Computed values

With rVV10, we obtain for a nanosheet of Mo₃WS₄Se₄ [R3m] (layer count 2) (remark: doubtful) an electron affinity of 3.77 eV.